According to r2SCAN, CoBaGe2O6 (space group C2/c) has a largest spin moment on one atom of 2.700 μB.

At the PBE level, SrMnO3 (space group P63/mmc) shows a largest spin moment on one atom of 2.439 μB. When SrMnO3 (cubic, Pm-3m) is measured, the ordered moment is 2.6 μB (for Mn, 77 K).